Calculated properties

r2SCAN run on InGaZnO4 in a low-density amorphous state at 4.75 g/cm³, O atom (bonded to 2 Ga and 1 Zn; 3.67 Å from the defect) at interstitial H (charge +1; as a hydroxyl; nearest metals Ga at 2.4 Å, In at 2.6 Å, Zn at 2.8 Å, Ga at 3.2 Å and Zn at 3.3 Å) (remark: not checked against measurements; a learned potential made the glass; without the cell's charged background, about 0.2 eV higher per unit of positive charge; with the core hole its sign may differ) finished: initial-state O 1s core-level binding energy shift relative to the O average in the defect-free film = 0.11 eV, initial-state chemical shift of the O 1s XPS binding energy from the same atom's defect-free value = 0.38 eV